Simulation summary

Calculations on Ba3SrCa2Pd3Ag3 in C2 with DFT-LDA (remark: doubtful: it includes the strain energy of another functional's geometry) yield an enthalpy of mixing ΔH_mix from the Amm2 end members BaSrPdAg and BaCaPdAg of 1.138 meV atom⁻¹.